| formula | case | method | remark | thermochemical threshold energy at 0 K [eV] |
|---|---|---|---|---|
| reaction InH3(CO)(g) + e⁻ → InH2(CO)(g) + H⁻(g) | - | B2GP-PLYP-D3(BJ)//ωB97X-D3(BJ) | not checked against measurements | 2.49 |
| gas-phase ion-pair formation e⁻ + TiF4(thf) → TiF3(thf)⁺ + F⁻ + e⁻ | thf: tetrahydrofuran | r²SCAN-D4//ωB97X-D3(BJ) | not checked against measurements | 8.78 |
| gas-phase dissociative ionization e⁻ + PHMe2 → PHMe + CH3⁺ + 2 e⁻ | - | ωB97M-V//ωB97X-D3(BJ) | not checked against measurements | 12.85 |
| gas-phase dissociative electron attachment e⁻ + SnMe2I2 → SnMeI2 + CH3⁻ | - | PBE0-D3(BJ)//ωB97X-D3(BJ) | not checked against measurements | 2.75 |
| dissociative electron attachment to gas-phase CuCl(OH2) producing CuCl⁻ and H2O | - | r²SCAN-D4//ωB97X-D3(BJ) | not checked against measurements | -0.23 |
| gas-phase dissociative ionization e⁻ + Zr(OMe) → Zr + OCH3⁺ (rearranged) + 2 e⁻ | - | CCSD(T)//ωB97X-D3(BJ) | not checked against measurements; an atom's spin-orbit lowering may be too small | 12.09 |
| gas-phase electron–FeCl(CO)3 collision process yielding the Fe(CO)3⁺ fragment ion, a neutral Cl atom and 2 free electrons | - | ωB97M-V//ωB97X-D3(BJ) | not checked against measurements; a ground state's spin is unsure | 10.28 |
| the gas-phase dissociative ionization e⁻ + Rh(EtCp)(C2H4) → Rh(C2H4) + EtCp⁺ + 2 e⁻ | - | ωB97M-V//ωB97X-D3(BJ) | not checked against measurements; a ground state's spin is unsure | 11.08 |